According to r2SCAN+rVV10, NaBa4AgAs2Te2(001) (No. 59) has a surface energy of 0.5 J/m2. At the r2SCAN+rVV10 level, the (0001) surface of NaGe30MoTe8Se24 (R3m) shows a surface energy of 0.3 J/m2. According to r2SCAN meta-GGA, AgCd2AlS4(102) (No. 121) has a surface energy of 0.5 J/m2. At the r2SCAN meta-GGA level, Yb2Hf3O8(10-2) (No. 2) shows a surface energy of 1.0 J/m2. According to r2SCAN meta-GGA, the (112) surface of ZrCoGaAl4 (P4/mmm) (no spin) has a surface energy of 1.5 J/m2. At the r2SCAN meta-GGA level, LiSiB6(011) (No. 74) (remark: perhaps lowered by a distortion) shows a surface energy of 2.2 J/m2. According to r2SCAN meta-GGA, the (116) surface of Mn7Si2B6 (I-4m2) has a surface energy of 2.1 J/m2. According to r2SCAN+rVV10, SrPbTe2(100) (No. 141) has a surface energy of 0.4 J/m2. According to r2SCAN+rVV10, scheelite-type PbMoO4(213) has a surface energy of 0.5 J/m2. At the r2SCAN meta-GGA level, the (01-13) surface of Hf2Hg2N (P-3m1) shows a surface energy of 1.3 J/m2. According to r2SCAN meta-GGA, the (10-11) surface of Ta8Ir8Cu3Ga3Sn5 (R3m) (remark: may be polar) has a surface energy of 1.9 J/m2. At the r2SCAN meta-GGA level, Zn2As2O7(001) (No. 15) shows a surface energy of 0.7 J/m2. At the r2SCAN meta-GGA level, Cu3Ta4O12(11-1) (No. 12) (remark: perhaps lowered by a distortion) shows a surface energy of 0.7 J/m2. According to r2SCAN meta-GGA, TiAl2Si(112) (No. 51) has a surface energy of 1.1 J/m2. At the r2SCAN meta-GGA level, chalcopyrite BeSiP2(100) shows a surface energy of 1.4 J/m2. According to r2SCAN+U+rVV10, Fe2Cr4O15(20-1) (No. 5) has a surface energy of 0.3 J/m2.